At the HSE06 at r2SCAN's lattice level, the N-Sb pair (N_{i}–Sb_{Si}) in elemental silicon-I (charge +1, Cs symmetry, local vibrational mode: the highest of 2) shows a harmonic vibrational frequency (64-site supercell, single k-point) of 935 1/cm.